First-principles data

Task: estimate the r2SCAN+rVV10 result for La2PtGe [P21/m].
Answer: density 8.60 g/cm³, energy above competing phases 39 meV/atom, cohesive energy 5.74 eV/atom and states at Fermi level 0.32 per eV per atom

Task: estimate the r2SCAN+rVV10 result for Ga5As3Te3 [Cm].
Answer: density 5.55 g/cm³, energy above competing phases 26 meV/atom and cohesive energy 3.28 eV/atom

Q: What does vdW-DF3-opt2 give for Pb2Bi2Te5 [P-3m1]?
A: The density is 7.74 g/cm³, the energy above competing phases is 62 meV/atom and the states at Fermi level is 0.08 per eV per atom.
In the lab, Pb2Bi2Te5 (Pb2Bi2Se5 type, P-3m1) shows a density of 8.1 g/cm³ (film, from lattice parameters, electron diffraction).

Q: What does r2SCAN give for Zn2SeS [P-4m2] (NM calculation)?
A: The density is 4.76 g/cm³ and the cohesive energy is 3.01 eV/atom.

Q: What does r2SCAN give for V2WO8 [Cm]?
A: The density is 4.81 g/cm³, the energy above competing phases is 25 meV/atom and the cohesive energy is 6.03 eV/atom.

Task: estimate the r2SCAN+U+rVV10 result for Mn2CrSbO6 [R3].
Answer: density 5.61 g/cm³ and energy above competing phases -6 meV/atom

Q: What does r2SCAN+rVV10 give for Tl3TaSe2S2 [P-421m]?
A: The density is 7.19 g/cm³, the energy above competing phases is 1 meV/atom and the cohesive energy is 4.08 eV/atom.

Q: What does r2SCAN+rVV10 give for CaZn2P2 [P-3m1]?
A: The density is 4.11 g/cm³, the energy above competing phases is -105 meV/atom and the cohesive energy is 3.38 eV/atom.